First-principles data

Task: estimate the r²SCAN+rVV10 result for lanthanum oxide (La2O3) in P63mc, no. 186.
Answer: calculated band gap 4.08 eV
When La2O3 (P-3m1) is measured, the band gap is 5.5 eV.

Q: What does DFT-HSE06 give for Sn(SO4)2 in P21/c, no. 14?
A: The calculated band gap is 4.61 eV.

Q: What does an optimally tuned hybrid with spin-orbit coupling give for scheelite-type ZrGeO4?
A: The calculated band gap is 6.47 eV.

Task: estimate the DFT-HSE06 result for Hf5Pt2Cu3In3Sn2 in R3m, no. 160.
Answer: calculated band gap 0.35 eV